{"formula": "Sc2Sn2Ta2N3", "sg": "P-3m1", "xc": "r2SCAN", "density ρ [g/cm^3]": 8.76, "ΔE vs. competing phases [meV per atom]": 139, "energy of cohesion [eV/atom]": 6.18, "D(E_F) [per eV per atom]": 0.25}
{"formula": "LN-type ZnTiO₃", "xc": "r2SCAN", "density ρ [g/cm^3]": 5.22, "ΔE vs. competing phases [meV per atom]": 35, "energy of cohesion [eV/atom]": 5.56, "experiment": "ZnTiO3 (R-3): density 5.16 g/cm³"}
{"formula": "TaW₂Ir", "sg": "P4/nmm, No. 129", "xc": "r2SCAN", "density ρ [g/cm^3]": 19.03, "ΔE vs. competing phases [meV per atom]": 117, "energy of cohesion [eV/atom]": 7.96, "D(E_F) [per eV per atom]": 0.46}
{"formula": "Sc₂TeSe₂", "sg": "Imm2, No. 44", "xc": "r2SCAN+rVV10", "density ρ [g/cm^3]": 4.85, "energy of cohesion [eV/atom]": 5.00}